crystal  symmetry  case  theory  remark  result  experiment
SrMgZnSn2  P4/nmm, no. 129  -  DFT (r2SCAN)  -  volume per atom 26.0 Å^3/atom  -
Pt7Au2  P-31m  (2-1-11) surface  r²SCAN+rVV10  -  work function 5.74 eV  -
G-phase Nb6Co16Si7  -  -  DFT (r2SCAN)  -  net spin moment 0.00 μB/atom  -
ZrRhCu  P4/nmm  -  DFT (r2SCAN)  -  enthalpy of formation -0.46 eV atom⁻¹  -
delafossite CuInO2  R-3m  (01-12) surface  r²SCAN+U  -  surface energy 0.81 J/m^2  -
BaY2O4  Pnma  -  r²SCANh  -  enthalpy of formation -3.60 eV atom⁻¹  -
Y3Cu3Sb4  I-43d  -  r²SCAN, for one domain at 0 K  -  unsigned longitudinal piezoelectric modulus d in the c direction 0.0 pC/N  -
Mn3Pd5  Cmmm  (221) surface  DFT (r2SCAN)  -  surface energy 1.56 J/m^2  -
wurtzite InP  P63mc, no. 186  -  DFT (r2SCAN)  -  enthalpy of formation -0.37 eV atom⁻¹  InP (cubic, F-43m): formation enthalpy = -85 kJ/mol
BaHgO2  R-3m, no. 166  temperature: 300, bands: hse06, carriers: electrons, doping: 19  strained cells' stresses (r²SCAN+rVV10)  -  longitudinal modulus used as AMSET input 67 GPa  -
Zr2CO(0 0 1) surface  C2/c, no. 15  -  DFT (r2SCAN)  -  surface energy 1.68 J/m^2  -
AgHg2GaS4  I-42m  -  the Bethe-Salpeter equation for an X-ray absorption spectrum (on r²SCAN's bands)  -  Bethe–Salpeter S 1s photoabsorption cross section at the lowest-energy peak 0.24 Mb  -
Bi2O2(TeO3)  Aem2  gap: HSE06, wavelength: 633, thickness: 500  DFT (r2SCAN)  -  computed Kane parameter Ep for the transition across the lowest direct bandgap 0.24 eV  -
RaYInO4  Pca21, no. 29  -  hybrid DFT (HSE06)  -  electronic dielectric constant 3.90; lowest zone-centre optical mode frequency 50 cm^-1; highest Γ-point phonon frequency including LO–TO splitting 665 cm^-1  -
Zr2GeAs3  P-4m2  -  r²SCAN with the coupling to phonons  -  electronic specific heat coefficient γ calculated with r2SCAN 6.58 mJ/(mol K²)  -
chalcopyrite CdSnP2  I-42d  -  DFT (r2SCAN)  -  mass per unit volume 4.77 g/cm^3; energy above the convex hull of competing phases -27 meV atom⁻¹; energy of cohesion 2.95 eV atom⁻¹  density = 4.86 g/cm³ (chalcopyrite, from lattice constants)
Cu2SiSe3  Cc, no. 9  -  r²SCAN+D4  -  lowest optical phonon frequency 53 cm^-1; highest Γ-point phonon frequency including LO–TO splitting 451 cm^-1; total width Δω of the hyperbolic spectral ranges 68.2 cm^-1; ω_min of the polar optical modes 296 cm^-1  -
W2N3  P63/mmc  -  DFT (r2SCAN)  -  enthalpy of formation -0.19 eV atom⁻¹  -
filled β-Mn-type Mo3Re2C(1 0 0) surface  -  -  DFT (r2SCAN)  -  surface energy 2.82 J/m^2  -
V3InN  Pm-3m  -  DFT (r2SCAN)  -  modulus of rigidity (G) 73 GPa; Young's modulus 185 GPa  -
BiCuTe2  P3m1, no. 156  -  r²SCAN+rVV10  -  mass per unit volume 7.53 g/cm^3; energy above the convex hull of competing phases 42 meV atom⁻¹; energy of cohesion 3.07 eV atom⁻¹  -
Ba3Lu2O5Te  P4/mmm, no. 123  -  DFT (r2SCAN)  without LO-TO splitting  top zone-centre optical mode 702 cm^-1  -
YCo3Ni2  P6/mmm, no. 191  -  DFT (r2SCAN)  -  enthalpy of formation -0.15 eV atom⁻¹  -
HfGe2O6  P42/mnm  -  DFT (r2SCAN)  -  lattice thermal conductivity κa at room temperature from r2SCAN BTE calculations 10.92 W m-1 K-1; BTE-calculated b-direction phonon thermal conductivity κph at room temperature in r2SCAN 10.92 W m-1 K-1; r2SCAN BTE lattice thermal conductivity along c at room temperature 12.05 W m-1 K-1; MFP below which phonons contribute 50% of κ_lat at room temperature (r²SCAN, BTE) 36.1 nm; average LTC at room temperature excluding isotope scattering, from r2SCAN Boltzmann transport calculations 11.45 W m-1 K-1; fractional four-phonon contribution to the inverse lifetime of heat-carrying phonons at room temperature from Boltzmann transport theory at the r2SCAN level 3.3 %  -
Ca3In2Ge3O12 garnet  -  -  r²SCANh  without LO-TO splitting  top zone-centre optical mode 826 cm^-1  -
La3BiO6  Ibca, no. 73  -  hybrid DFT (HSE06)  -  computed direct gap Eg^dir 4.04 eV; computed Eg^SOC 3.67 eV; mass per unit volume 6.68 g/cm^3; energy above the convex hull of competing phases 58 meV atom⁻¹  -
La5Ge5Si2  Cmcm, no. 63  -  DFT (r2SCAN)  -  mass per unit volume 6.16 g/cm^3; energy above the convex hull of competing phases 48 meV atom⁻¹; energy of cohesion 4.85 eV atom⁻¹; electronic DOS g(EF) 0.55 per eV per atom  -
half-Heusler NbRuSb  F-43m  (331) surface  r²SCAN+rVV10  may be polar  surface energy 2.38 J/m^2  -
Hf4C3N  Pm-3m, no. 221  -  the bands' velocities (r²SCAN, with PBEsol's spin-orbit correction)  -  unscreened plasma frequency (r2SCAN, spin-orbit corrected where applicable) 5.00 eV  -
Cd4GeSe6  Cc, no. 9  -  Boltzmann equation in r²SCAN+rVV10  -  off-diagonal fraction κOD/κL at room temperature (BTE, r2SCAN) 17.68 %; highest-to-lowest directional ratio of lattice thermal conductivity κl at room temperature obtained by solving the BTE with r2SCAN force constants 1.17; lattice thermal conductivity along the least conductive direction at room temperature (BTE, r2SCAN) 0.73 W m-1 K-1; average frequency-normalised phonon linewidth at room temperature (Boltzmann transport, r2SCAN) 3.00 %; Tr(κL)/3 at room temperature from DFT (r2SCAN) and the Boltzmann transport equation 0.81 W m-1 K-1  -
Zr3P  P42/n, no. 86  -  DFT (r2SCAN)  -  ratio of the two largest principal plasma energies (smaller/larger) 0.85; fraction of incident solar radiation absorbed by a flat surface 41 %; visible light transmission (VLT) at 10 nm film thickness 22 %; plasmonic quality factor −ε1/ε2 at 633 nm 0.04; reflectivity at 633 nm 57 %; 633 nm reflectivity contrast between light polarizations 3 points  -
LuBeGe  P-6m2  -  DFT (r2SCAN)  -  root-mean-square Fermi speed ⟨v_F²⟩^(1/2) 7.03 10⁵ m/s; plasma frequency along the a axis 4.95 eV; plasma frequency ωp along b 4.95 eV; ωp (E ∥ c) 5.00 eV  -